First-principles data

Q: What does r²SCAN molecular dynamics give for the recoil ejection of MgF from the surface of MgO(100) slab, bare before O was replaced by 2 F at 8.5 per nm² (kick along the outward normal to the group MgF as a whole with ligands that it shared with its neighbours, which has 3 Mg-F, 1 Mg-O and 1 F-Mg bonds to the surface and whose Mg is outermost, 1.41 nm² cell at 0 K, one trajectory after a recoil of 9.7 eV, the departing fragment being the kicked atoms with any ligands that hung on them, less any that have broken away)?
A: The fragment magnetic moment from atomic-sphere integration, t = 8.3 fs is 0.00 μ_B, the fragment magnetic moment from atomic-sphere integration, t = 17.18 fs is 0.00 μ_B, the fragment magnetic moment from atomic-sphere integration, t = 26.19 fs is 0.00 μ_B, the fragment magnetic moment from atomic-sphere integration, t = 37.92 fs is 0.00 μ_B, the fragment magnetic moment from atomic-sphere integration, t = 53.57 fs is 0.00 μ_B and the fragment magnetic moment from atomic-sphere integration, t = 74.62 fs is 0.00 μ_B.

Task: estimate the r²SCAN molecular dynamics result for the recoil ejection of Hf from the surface of initially bare amorphous HfO2, then modified (added HCl: 2.5 per nm²) (kick along the outward normal to the Hf atom, which has 5 Hf-O and 2 Hf-Cl bonds to the surface and lies 1.56 Å below the highest atom, 1.19 nm² cell at 0 K, one trajectory after a recoil of 19.06 eV, the departing fragment being the kicked atoms with any ligands that hung on them, less any that have broken away) (remark: may be off, as the trajectory didn't conserve energy well; a learned potential made the glass).
Answer: fragment magnetic moment from atomic-sphere integration, t = 131.8 fs 0.00 μ_B, fragment magnetic moment from atomic-sphere integration, t = 185.8 fs 0.00 μ_B, fragment magnetic moment from atomic-sphere integration, t = 230.8 fs 0.00 μ_B, fragment magnetic moment from atomic-sphere integration, t = 263.33 fs 0.00 μ_B and fragment magnetic moment from atomic-sphere integration, t = 305.67 fs 0.00 μ_B